{"compound": "InGaZnO₄ in the amorphous phase", "system": "In atom (bonded to 6 O; 2.99 Å from the defect) at interstitial H (charge -1; as a hydroxyl; nearest metals Ga at 2.2 Å, Zn at 2.3 Å, Ga at 2.7 Å, Ga at 2.7 Å and In at 3.0 Å)", "method": "HSE06 on r2SCAN geometries", "remark": "such values missed their lab check, which had only other elements; a learned potential made the glass; metals trap two of the electrons, and in HSE06 such forms are almost never as stable as charge +1", "¹¹⁵In NQCC (C_Q) [MHz]": 346}